DFT results

* SnGaZnSb<sub>3</sub> in Cm: r2SCAN+rVV10 Wulff shape elongation 1.06